DFT results

With DFT (r2SCAN), we obtain for the 14 O atoms (those within 4 Å of the defect) at an O vacancy holding one H (charge -1; as H on metal; the missing O was bonded to 3 In and 1 Ga; nearest metals In at 1.9 Å, Ga at 2.1 Å, In at 2.1 Å, In at 2.6 Å and In at 3.3 Å) in amorphous oxide of In and Ga in the atomic ratio 2:1 (remark: not checked against measurements; a learned potential made the glass; the structure isn't a minimum in HSE06; it may ionize in a larger cell; metals trap two of the electrons, and in HSE06 such forms are almost never as stable as charge +1; without the cell's charged background, about 0.2 eV higher per unit of positive charge) an initial-state contribution to the mean oxygen 1s binding-energy shift from the same atoms in the absence of the defect of -0.02 eV.
Calculations on the 108 O atoms in amorphous In-Ga oxide (In:Ga = 1:2) (defect-free, quenched sample 6) with DFT (r2SCAN) (remark: not checked against measurements; a learned potential made the glass) yield an average initial-state chemical shift in O 1s binding energy for the 5 atoms coordinated to 1 In and 3 Ga, with respect to the mean over all oxygen atoms of 0.29 eV.